Computed values

Formula & Space group & Case & Method & Result \\
\hline
Cs$_2$TaBr$_6$ & Fm$\bar{3}$m & - & MACE-MPA-0 (machine-learned potential) & G$_H$ 4.25 GPa; polycrystalline Young's modulus (Hill) 11.02 GPa; elastic tensor component C$_{11}$ 16.43 GPa; elastic tensor component C$_{12}$ 5.35 GPa; elastic tensor component C$_{44}$ 3.56 GPa; Poisson's ratio from the Hill-averaged bulk and shear moduli 0.297 \\
ZnO & P3m1 & neutral H interstitial, 30-atom cell, O-rich & DFT (r2SCAN) & formation energy E$_f$ 1.58 eV \\